At the HISS level, Mg3Zn5S5Te3 [P3m1] shows a calculated max. energy gap near EF of 1.667 eV and a calculated gap between the highest occupied and lowest unoccupied levels of 1.667 eV.
According to r²SCAN, the (110) surface of Ti2Pd2AlSb [I-42d] (6.4 Å film) has a mean nearest-neighbour (NN) spacing of 2.536 Å, a height difference between the highest and lowest nuclei in the film of 4.682 Å and a minimum nearest-neighbour distance of 2.463 Å.
According to r²SCAN, the point defect Sb_Sn (site 1 of 2) in ordered Sn0.2Ge0.6Si0.2 [#160] (1 in 6) has an a of 4.107 Å, a cell length c of 50.63 Å, a mean dopant–neighbour distance over the 4 closest atoms of 2.635 Å and a relative change in mean atomic volume of 0.606 %.
According to mBEEF, a neutral As vacancy in Ti6AuAs2 [P31m] (27-atom cell) has a D(E) averaged from about 0.4 eV below to about 0.4 eV above EF of 0.971 states/eV per atom.
At the r²SCAN level, a neutral Hg interstitial in BaHgSnS4 [Ama2] (28-atom cell) (remark: doubtful: the cells may differ in a second way, such as a distortion that only some of them made, so their differences needn't come from the stated change) shows a maximum atomic displacement in the host lattice of 0.646 Å.
At the r²SCAN+rVV10+SOC level, the point defect Ta_Y in Y2RuNi [#123] (1 in 16) shows a D(E) averaged from about 0.4 eV below to about 0.4 eV above EF of 0.485 states/eV per atom.
At the r²SCAN level, a (100)-oriented surface of VO2 (vanadium(IV) oxide) [#2] (13.8 Å film) shows a largest single-site spin moment (m_max) of 1.455 μ_B.
According to HSE06, NbRuP(001) surface [#62] (10.7 Å film) has a workfunction of 3.90 eV.
At the HSE06 level, BaIrNiZn [#160] (remark: doubtful: it includes the strain energy of another functional's geometry) shows an enthalpy of formation of -0.18 eV atom⁻¹.
At the PBEsol level, a (110) film of RbScO2 (about 10 Å thick (on the ordered crystal's own axes), with Na for the outermost Rb) shows an ionisation energy of 4.86 eV.
According to PBEsol, PbGeSi16C2 [#8] has an average distance from Pb to its 4 nearest neighbors of 2.573 Å.
According to LDA, ordered Ta0.5Nb1.5C(100) surface [#31] (9.2 Å film) has a workfunction of 3.38 eV.
At the HSE06 level, BaIr2BAs(100) surface [#107] (7.9 Å film) shows a D(E) averaged from about 0.2 eV below to about 0.2 eV above EF of 0.339 states/eV per atom.
At the rev-vdW-DF2 level, Te substituting for S (site 2 of 4) in Zr2TiSnS8 [P2/m] (1 in 16) (remark: doubtful: it includes the strain energy of another functional's geometry) shows a substitution energy E_sub of 1.32 eV.
According to PBEsol, Co5CuAl6(010) surface [#65] (6.1 Å film) has a mean nearest-neighbour (NN) spacing of 2.414 Å, a height difference between the highest and lowest nuclei in the film of 4.339 Å and a minimum nearest-neighbour distance of 2.355 Å.
At the r²SCAN level, Cd4SnS5(001) surface [#139] (13.6 Å film) shows a calculated energy band gap of 0.00 eV.
According to vdW-DF-cx, a neutral Al-on-Mn antisite (next to 8 Al and 6 Mn) in Mn3FeAl4 [P4/mmm] (32-atom cell) has a D(E) averaged from about 0.4 eV below to about 0.4 eV above EF of 0.868 states/eV per atom, a spin polarization P close to the Fermi level of -42.95 %, a total spin magnetic moment of the cell of 21.52 μ_B and a largest single-site spin moment (m_max) of 2.026 μ_B.
According to HSE06, the point defect Ni_Co (14-fold site) in Co5Al6 [#12] (1 in 15) has a D(E) averaged from about 0.4 eV below to about 0.4 eV above EF of 0.262 states/eV per atom.
According to PBEsol, ordered Rb0.5K0.5Br0.5I0.5(110) surface [#123] (3.5 Å film) has an ionisation energy of 5.66 eV.
According to r²SCAN+SOC, the (0001) surface of EuHg3 [P63/mmc] (5.0 Å film) (remark: not the ground state; doubtful: it includes the strain energy of another functional's geometry) has a surface energy of 0.56 J m⁻².
According to PBEsol, the (11-20) surface of In2Ga2N3As [R3m] (8.9 Å film) has an ionisation energy of 4.71 eV.
At the r²SCAN level, the point defect Sn_In (11-fold site) in Cu2In3 [#164] (1 in 18) shows an a of 4.493 Å, a cell length c of 5.543 Å, a mean dopant–neighbour distance over the 11 closest atoms of 3.008 Å and a relative change in mean atomic volume of 0.652 %.
According to HSE06, a (110)-oriented surface of LiCdBO3 (lithium cadmium borate) [#2] (8.8 Å film) has a surface energy of 0.95 J m⁻².
According to r²SCAN, the point defect Zn_Al in nickel(II) aluminate spinel (1 in 16) (remark: doubtful: the cells may be in different spin or electronic states, so their differences needn't come from the stated change) has a relative change in mean atomic volume of 1.028 %.